Simulation summary

| Compound | Space group | Case | Method | Bulk modulus B [GPa] |
|---|---|---|---|---|
| yttrium scandium aluminum nitride YScAlN3 | P2/c, monoclinic | superlattice with 2/2 periodicity | PET-OMAD-S (machine-learned potential) | 190 |
| Cd2MgZnSeTe3 | Pmm2, orthorhombic | superlattice with 2/2 periodicity | PET-OMat-S (machine-learned potential) | 38 |
| cesium potassium cadmium antimonide CsK3Cd4Sb4 | P2/m, monoclinic | - | PET-MAD-S 1.6+D3(BJ) (machine-learned potential) | 25 |
| HfSnGeSiO8 | Cmmm, orthorhombic | superlattice with 2/2 periodicity | MACE-MPA-0 (machine-learned potential) | 210 |
| Cu-Rh-Ni-Al compound Cu2RhNiAl4 | Pmm2, orthorhombic | - | PET-OMat-S (machine-learned potential) | 142 |
| Ti2NbVCr2N6 | P3m1, trigonal | superlattice with 1/1 periodicity | PET-OMat-S (machine-learned potential) | 255 |
| ordered AlAs0.5P0.5 | R3m, rhombohedral | superlattice with 1/1 periodicity | DFT-LDA | 80 |
| scandium aluminum gallium nitride Sc2AlGaN4 | P3m1, trigonal | superlattice with 1/1 periodicity | GGA-PBEsol | 161 |